[r2SCAN ΔSCF on r2SCAN+rVV10 geometries] clean CoSi2(111) with the surface stacking sequence Si/Co/Si, surface Co atom (bonded to H and 7 Si; 0.5 Å below the adsorbate-free surface's top heavy atom) beside reacted SiH3(NEt2) (split into C4H12NSi (on Co and Si) and H (on Co and Si)), 0.91 nm⁻² coverage (remark: its lab check passed, but had no case like this; its calibration, in a metal, may not carry over; other products may be lower): core-level Co 2p3/2 binding energy (from the Fermi level, calibrated to one measured line) = 778.46 eV